Simulation summary

GGA-PBE predicts that S-site P (P_S) (site 3 of 3) in ordered CdS0.75Se0.25 [R3m] (site fraction 1/12) has a lattice constant a of 4.232 Å, a lattice constant c of 41.89 Å, a mean distance from the doped site to its 4 nearest neighbours of 2.536 Å and a change in volume per atom of 0.062 %.

optB88-vdW gives 1T-titanium(IV) selenide [P-3m1] (biaxially strained by -3.6% in the (0001) plane) a density of states within about 0.4 eV of the Fermi level of 0.349 states/eV per atom.

HSE06@PBE predicts that the (100) surface of magnesium metasilicate (MgSiO3) [C2/m] (18.8 Å thin film) has a theoretical smallest direct gap of 6.413 eV. Measurements on bulk MgSiO3 (enstatite, Pbca) find a band gap of 8.8 eV (300 K, normal-incidence specular reflectance).

GGA-PBE predicts that the (001) surface of stishovite (silicon dioxide) [P42/mnm] (4.0 Å thin film) has an ionization energy of 7.0 eV. When SiO2 (amorphous) is measured, the ionisation energy is 9.4 eV.

rev-vdW-DF2 predicts that Ge-site Al (Al_Ge) (next to 3 S) in ordered GeS0.5Se0.5 [Pmn21] (site fraction 1/16) has a substitution energy of -0.1 eV.

PBE+D3(BJ) gives a sheet of ScGaS3 [P3m1] (2 layers) a cleavage energy of 0.6 J/m².

PBE+D3(BJ) predicts that a neutral Te interstitial in BiSb3SeTe5 [Cm] (30-atom cell, from the pure elements) has a formation energy of 2.0 eV.

GGA-PBE gives the (10-11) surface of magnesium metal (Mg) [R-3m] (11.0 Å thin film) a density of states within about 0.2 eV of the Fermi level of 0.436 states/eV per atom.

GGA-PBEsol predicts that a neutral In-on-Ga antisite (In_Ga) (site 2 of 2) in indium gallium phosphide InGa2P3 [P63mc] (36-atom supercell, elemental reference states) has a formation energy of 0.4 eV.

HSE06@PBE gives the indium aluminum phosphide In5AlP6 [P1] a theoretical widest gap near the Fermi level of 1.730 eV and a theoretical gap between filled and empty levels of 1.730 eV.

GGA-PBE gives intermetallic VFe [Pm-3m] a density of states within about 0.2 eV of the Fermi level of 1.296 states/eV per atom, a mean Fermi velocity of 2.859 10⁵ m/s, a spin polarisation near the Fermi level of 61.52 % and a largest spin moment on one atom of 0.990 μB. Experiment gives it an ordered moment of 0.9 μB (for Fe, ordered alloy, sublattice average, slight atomic disorder, neutron diffraction).

GGA-PBE predicts that a neutral Sr monovacancy (V_Sr) in BaSr2P2O8 [R-3m] (26-atom supercell, elemental reference states) has a formation energy of 9.1 eV.

GGA-PBE gives a neutral Pt monovacancy (V_Pt) in intermetallic PtAu [P4/mmm] (32 atoms per supercell) (remark: doubtful) a density of states within about 0.4 eV of the Fermi level of 0.784 states/eV per atom.

SevenNet-0 (machine-learned potential) gives CoNiAl2 [P4/mmm] a volume of 12 Å³ per atom.

GGA-PBE gives a neutral C monovacancy (V_C) in MgPbC2N4 [C2/m] (32-atom supercell, elemental reference states) a formation energy of 2.3 eV.

PBE0@PBE predicts that CO2 [P3121] has a theoretical band gap of 9.4 eV.